{"formula": "gaseous Fe(chd)(CO)3⁻", "case": "doublet, rearranged, anion of: tricarbonyl(1,3-cyclohexadiene)iron", "xc": "ωB97X-D3(BJ)", "minimum internuclear distance r_min(Fe–C) [Å]": 1.770}